Calculated properties

Within MACE-MPA-0 (machine-learned potential), TlInS<sub>2</sub>-II [R-3m] (+2.25% shear strain between [0001] and [11-20]) is found to have a strain energy of 0.731 meV per atom and a shear stress of 0.421 GPa.